Calculated properties

BiZn2O2(PO4) (Pnma) by r²SCAN -> E_f -1.90 eV per atom
Ag2HgGeTe4 (P-42m) by r2SCAN+rVV10 -> E_f -0.06 eV per atom
SrMg2As2 (P63/mmc) by r²SCAN -> E_f -1.12 eV per atom
Mg3Si2Te6 (P-31c) by r2SCAN+rVV10 -> E_f -0.62 eV per atom